Crystal & Symmetry & Theory & Calculated bandgap [eV] \\
\hline
Sr₂Pd₄ZnPb₃ & P-4m2 & HSE12s & 0.00 \\